First-principles data

When substitutional lithium on an ruthenium site in a-Ru50Zr50 (sample mean, one value per site) is calculated with RPBE on r2SCAN geometries (remark: the same calculation in r2SCAN missed its lab check; a learned potential made the glass; some hops end in hardly any well; sites were chosen for an easy hop of the host's atom), the activation energy offset from ruthenium self-diffusion by vacancy hopping (migration energy difference minus vacancy binding energy) is -0.32 eV.
When substitutional titanium on an ruthenium site in a-Ru72B28 (sample mean, one value per site) is calculated with PBEsol on r2SCAN geometries (remark: the same calculation in r2SCAN missed its lab check; a learned potential made the glass; some hops differ from the host atom's; only 1 site gave a value; sites were chosen for an easy hop of the host's atom), the activation energy offset from ruthenium self-diffusion by vacancy hopping (migration energy difference minus vacancy binding energy) is -0.64 eV.
We ran DFT-r2SCAN on substitutional zirconium on an ruthenium site in a-Ru50Ta50 (sample mean, one value per site) (remark: this method missed its lab check; a learned potential made the glass; some hops differ from the host atom's; only 1 site gave a value; sites were chosen for an easy hop of the host's atom) and found that its activation energy offset from ruthenium self-diffusion by vacancy hopping (migration energy difference minus vacancy binding energy) is -1.17 eV.
We ran RPBE on r2SCAN geometries on substitutional bismuth on an ruthenium site in a-Ru70Ta30 (sample mean, one value per site) (remark: the same calculation in r2SCAN missed its lab check; a learned potential made the glass; only 1 site gave a value; sites were chosen for an easy hop of the host's atom) and found that its activation energy offset from ruthenium self-diffusion by vacancy hopping (migration energy difference minus vacancy binding energy) is -1.07 eV.
When Pd on Ru's site in amorphous Ru50Zr50 (mean over sites) is calculated with RPBE on r2SCAN geometries (remark: the same calculation in r2SCAN missed its lab check; a learned potential made the glass; sites were chosen for an easy hop of the host's atom), the activation energy offset from ruthenium self-diffusion by vacancy hopping (migration energy difference minus vacancy binding energy) is -0.20 eV.
We ran RPBE on r2SCAN geometries on substitutional platinum on an ruthenium site in a-Ru50Ti50 (sample mean, one value per site) (remark: the same calculation in r2SCAN missed its lab check; a learned potential made the glass; sites were chosen for an easy hop of the host's atom) and found that its activation energy offset from ruthenium self-diffusion by vacancy hopping (migration energy difference minus vacancy binding energy) is -0.28 eV.
When substitutional tin on an ruthenium site in a-Ru50Zr50 (sample mean, one value per site) is calculated with DFT-r2SCAN (remark: this method missed its lab check; a learned potential made the glass; some hops differ from the host atom's; sites were chosen for an easy hop of the host's atom), the activation energy offset from ruthenium self-diffusion by vacancy hopping (migration energy difference minus vacancy binding energy) is -0.15 eV.